Calculated properties

## C on O's site near the interface of amorphous Al2O3 on β-Ga2O3(-201), 0.8 Å into the β-Ga2O3 from interface 1
r²SCAN results
remark: one site in one model; the same calculation in HSE06 missed its lab check
transition level above valence band of β-Ga2O3 (0/-1): 2.52 eV

## oxygen vacancy (V_O) in the vicinity of the β-Ga2O3(-201)/amorphous SiO2 interface, 5.7 Å into the amorphous SiO2 from interface 1, at a site bonded to 2 Si
HSE results
remark: one site in one model; a metastable level; not converged with the cell's size; this method missed its lab check
transition level above valence band of β-Ga2O3 (+2/+1): 2.78 eV
transition level below conduction band of β-Ga2O3 (+2/+1): 1.42 eV
transition level above valence band of amorphous SiO2 (+2/+1): 3.47 eV
transition level below conduction band of amorphous SiO2 (+2/+1): 4.01 eV